First-principles data

Compound; Case; Functional; Remark; Result
gas-phase reaction cyclo[CH2CH2CH2CH2CH2] → cyclo[CH2CH2CH2CHCH] + H2; -; rev-vdW-DF2//PBE0-D3(BJ); the same calculation in ωB97M-V missed its lab check on main-group barriers; enthalpy of activation at 298 K for a single step 438.8 kJ/mol
gas-phase reaction GaMe2(OiPr) + H2O → GaMe(OH)(OiPr) + CH4; -; CCSD(T)//PBE0-D3(BJ); "not checked against measurements; the barrier from the reactants' complex may be much higher"; one-step activation enthalpy at 298 K relative to the separated reactants 67.1 kJ/mol
the gas-phase abstraction Ni(EtCp)2 + H → Ni(cyclo[C(CH2CH2)CHCHCHCH])(EtCp) + H2; -; PW6B95-D3(BJ)//ωB97X-D3(BJ); "the same calculation in ωB97M-V missed its lab check on activation energies; spin-contaminated; part of the path wasn't followed, so the barrier may be higher"; 298 K activation enthalpy for the doublet channel measured from the separated-reactant asymptote 30.8 kJ/mol
gas-phase reaction Ta(O)Et3 → Ta(O)HEt2 + C2H4; -; ωB97M(2)//ωB97M-V; "not checked against measurements; the saddle lies below the separated products"; ΔH‡ (298 K), one step 113.0 kJ/mol
gas-phase reaction Te(tBu)2 + NH3 → Te(tBu)(NH2) + isobutane; -; ωB97M(2)//PBE0-D3(BJ); "not checked against measurements; the barrier from the reactants' complex may be much higher"; one-step activation enthalpy at 298 K relative to the separated reactants 244.6 kJ/mol
the gas-phase oxidative addition Mo(CO)5 + SiH2Cl2 → MoH(SiHCl2)(CO)5; -; ωB97M-V//ωB97X-D3(BJ) (ωB97X-V for some structures); this method missed its lab check on activation energies; 298 K activation enthalpy for the singlet channel measured from the separated-reactant asymptote -79.3 kJ/mol
the gas-phase protolysis ZrF4 + HI → ZrF3I + HF; -; CCSD(T)//ωB97X-D3(BJ); "the same calculation in ωB97M-V missed its lab check on activation energies; the saddle lies below the separated products; its basis overbinds saddles with such heavy atoms, so the barrier is probably too low"; 298 K activation enthalpy for the singlet channel measured from the separated-reactant asymptote 28.8 kJ/mol
the gas-phase reaction BHF2 → BF + HF; -; RPBE//PBE0-D3(BJ); the same calculation in ωB97M-V missed its lab check on main-group barriers; enthalpy of activation at 298 K for a single step 381.4 kJ/mol
gas-phase reaction MoCp2 + Si(NH2)4 → MoH(NHSi(NH2)3)Cp2; "second reactant: a molecular model of an amino group; surface modeled: silicon nitride"; PBE0-D3(BJ)//ωB97X-D3(BJ); not checked against measurements; ΔH‡ (298 K, triplet path, vs. separated reactants) 143.1 kJ/mol
gas-phase reaction BiH3 → BiH + H2; -; r²SCAN-D4//PBE0-D3(BJ); "not checked against measurements; the products need a change of spin"; ΔH‡ (298 K), one step 104.0 kJ/mol
gas-phase reaction cyclo[CH(SiH3)CHCHCHCH] → cyclo[C(SiH2)CHCHCHCH] + H2; -; ωB97M-V//PBE0-D3(BJ); this method missed its lab check on main-group barriers; enthalpy of activation at 298 K for a single step 311.4 kJ/mol
the gas-phase protolysis WF6 + (CH3)3CNH2 → W((CH3)3CNH)F5 + HF; -; ωB97M-V//ωB97X-D3(BJ); this method missed its lab check on activation energies; 298 K activation enthalpy for the singlet channel measured from the separated-reactant asymptote 89.9 kJ/mol
gas-phase oxidative-addition pathway from RhCl(CO) + H2 to RhH2Cl(CO); -; PW6B95-D3(BJ)//ωB97X-D3(BJ); "the same calculation in ωB97M-V missed its lab check on activation energies; spin-contaminated"; 298 K activation enthalpy for the singlet channel measured from the separated-reactant asymptote 17.6 kJ/mol
reaction of Si(CH3)4 with HCl to form SiCl(CH3)3 and CH4 in the gas phase; -; PW6B95-D3(BJ)//ωB97X-D3(BJ); the same calculation in ωB97M-V missed its lab check on activation energies; 298 K activation enthalpy for the singlet channel measured from the separated-reactant asymptote 143.2 kJ/mol
gas-phase reaction AlCl2(NEtMe) → AlCl2(NHMe) + C2H4; -; ωB97M-V//PBE0-D3(BJ); not checked against measurements; "ΔH‡ (298 K), one step 312.1 kJ/mol; one-step activation free energy at 298 K and 1 bar 313 kJ/mol; one-step activation free energy at 500 K and 1 bar 314 kJ/mol; one-step activation free energy at 700 K and 1 bar 314 kJ/mol"
gas-phase reaction SiH2(NEt2)2 → SiH(NEt2) + HNEt2; -; ωB97M-V//PBE0-D3(BJ); not checked against measurements; "ΔH‡ (298 K), one step 281.4 kJ/mol; one-step activation free energy at 298 K and 1 bar 284 kJ/mol; one-step activation free energy at 500 K and 1 bar 285 kJ/mol; one-step activation free energy at 700 K and 1 bar 287 kJ/mol"